{"compound": "Ni3Ti-type HfPd3 (10-10)", "method": "DFT-r2SCAN", "surface energy σ [J/m²]": 2.0}
{"compound": "Hf7AsO16 (010)", "space_group": "P1", "method": "DFT-r2SCAN", "surface energy σ [J/m²]": 1.4}
{"compound": "ZnPSe2S", "space_group": "P-1", "system": "(101) surface", "method": "DFT-r2SCAN", "surface energy σ [J/m²]": 0.1}
{"compound": "Os2TiSn (110)", "space_group": "Fm-3m", "method": "r2SCAN+rVV10", "surface energy σ [J/m²]": 2.6}
{"compound": "Lu6Zr13N20 (001)", "space_group": "I4/m", "method": "DFT-r2SCAN", "surface energy σ [J/m²]": 1.5}
{"compound": "YPt8Cu4", "space_group": "I4/mmm", "system": "(001) surface", "method": "DFT-r2SCAN", "surface energy σ [J/m²]": 1.7}
{"compound": "Ta8Nb4N11 (01-15)", "space_group": "R-3m", "method": "DFT-r2SCAN", "surface energy σ [J/m²]": 3.1}
{"compound": "Hf2BN (10-14)", "space_group": "P63/mmc", "method": "DFT-r2SCAN", "surface energy σ [J/m²]": 2.4}
{"compound": "LaNiSnH2", "space_group": "P63/mmc", "system": "(10-12) surface, no spin", "method": "DFT-r2SCAN", "surface energy σ [J/m²]": 1.1}
{"compound": "Zr3O3N2 (101)", "space_group": "C2/c", "method": "DFT-r2SCAN", "surface energy σ [J/m²]": 1.1}
{"compound": "NiGa16TiSn6O40 (101)", "space_group": "P1", "system": "non-spin-polarized", "method": "DFT-r2SCAN", "remark": "may be polar", "surface energy σ [J/m²]": 1.2}
{"compound": "Ag31CuS16 (001)", "space_group": "Amm2", "system": "same facet, different termination", "method": "DFT-r2SCAN", "surface energy σ [J/m²]": 0.3}